DFT results

| crystal | system | method | remark | thermochemical threshold Eth(0 K) [eV] |
|---|---|---|---|---|
| the gas-phase dissociative ionization e⁻ + GaCl2(AsH3) → GaCl2⁺ + AsH3 + 2 e⁻ | - | r2SCAN-D4//ωB97X-D3(BJ) | not checked against measurements | 8.66 |
| gas-phase ion-pair formation e⁻ + SiMe2(NC4H8) → SiMe(NC4H8)⁺ + CH3⁻ + e⁻ | ligand: pyrrolidino | r2SCAN-D4//ωB97X-D3(BJ) | not checked against measurements | 9.40 |
| gas-phase DEA pathway of As(NH2)2 with As(NH2)⁻ as the ionic fragment and NH2 as the neutral fragment | - | PBE0-D3(BJ)//ωB97X-D3(BJ) | not checked against measurements | 2.13 |
| gas-phase dissociative ionization e⁻ + Zn(CH2Ph)Cl → ZnCl + CH2Ph⁺ + 2 e⁻ | - | PBE0-D3(BJ)//ωB97X-D3(BJ) | not checked against measurements | 9.79 |
| gas-phase ion-pair formation e⁻ + FeCpCl(CO) → FeCp(CO)⁺ + Cl⁻ + e⁻ | - | r2SCAN-D4//ωB97X-D3(BJ) | not checked against measurements; a ground state's spin is unsure | 7.32 |
| dissociative electron attachment to gas-phase Mg(OAc) giving OAc⁻ and Mg | - | B2GP-PLYP-D3(BJ)//ωB97X-D3(BJ) | not checked against measurements | 0.47 |
| gas-phase dissociative ionization e⁻ + V(NEtMe)3 → V(NEtMe)2 + NEtMe⁺ (rearranged) + 2 e⁻ | - | PBE0-D3(BJ)//ωB97X-D3(BJ) | not checked against measurements | 8.28 |
| Se⁺ + S + 2e⁻ channel of gas-phase SeS electron ionization | - | r2SCAN-D4//ωB97X-D3(BJ) | not checked against measurements | 13.92 |
| gas-phase EI fragmentation pathway HOCO + e⁻ → CO2 + H⁺ + 2e⁻ | parent molecule: hydroxyformyl radical | r2SCAN-D4//ωB97X-D3(BJ) | not checked against measurements | 13.61 |
| gas-phase DEA pathway of Fe(C2H4)(CO)4 with Fe(CO)4⁻ as the ionic fragment and C2H4 as the neutral fragment | - | B2GP-PLYP-D3(BJ)//ωB97X-D3(BJ) | not checked against measurements; the double hybrid and the other functionals disagree; spin-contaminated | 0.52 |
| gas-phase DEA reaction WSF2 + e⁻ → WSF⁻ + F | - | CCSD(T)//ωB97X-D3(BJ) | not checked against measurements; a ground state's spin is unsure | 4.03 |
| gas-phase EI fragmentation pathway ClF5 + e⁻ → ClF4 + F⁺ + 2e⁻ | - | PBE0-D3(BJ)//ωB97X-D3(BJ) | not checked against measurements | 19.05 |
| gas-phase ion-pair formation e⁻ + AlMe2(NEt2) → AlMe2⁻ + NEt2⁺ (rearranged) + e⁻ | - | r2SCAN-D4//ωB97X-D3(BJ) | not checked against measurements | 8.26 |
| gas-phase dissociative electron attachment e⁻ + SnCl3(NMe2) → SnCl2(NMe2)⁻ + Cl | - | ωB97M-V//ωB97X-D3(BJ) | not checked against measurements | 0.16 |
| gas-phase OH⁺ formation via e⁻ + PtO(OH)2 → PtO(OH) + OH⁺ + 2e⁻ | - | CCSD(T)//ωB97X-D3(BJ) | not checked against measurements; some of this molecule's thresholds have a large triples correction; spin-contaminated | 15.19 |
| electron-impact fragmentation of WSCl gas into the cation WCl⁺ and the atomic anion S⁻ | - | PBE0-D3(BJ)//ωB97X-D3(BJ) | not checked against measurements | 11.38 |